Calculated properties

compound; symmetry; system; method; result
K3FeO3; C2/m; -; r²SCAN+rVV10; calculated bandgap 2.11 eV
Na2Ni5Co2O14; P-3; -; r²SCAN+rVV10; E_f -1.17 eV/atom
CsPaS3; Pm-3m; temperature: 300; Boltzmann equation in PET-OMat (on a structure that the potential relaxed and DFT didn't); "MLIP-BTE ⟨κ_lat⟩ at 300 K 2.80 W/(m K); maximum directional lattice thermal conductivity κ_lat at T = 300 K (BTE with MLIP force constants) 2.80 W/(m K); lowest directional lattice thermal conductivity at 300 K from the Boltzmann transport equation with a machine-learning interatomic potential 2.80 W/(m K); κ_ph anisotropy ratio (max/min, 300 K, MLFF + BTE) 1.00; mean phonon thermal conductivity κ_ph at 300 K for isotopically pure material (Boltzmann transport, machine-learned force field) 2.80 W/(m K); mean relative phonon linewidth at 300 K (BTE, machine-learning potential) 3.2 %"
KSi2BS6; P1; -; DFT-r2SCAN; "crystal density 2.36 g/cm3; formation energy ΔE_cp relative to the most competing phases 5 meV/atom; cohesion energy 4.27 eV/atom"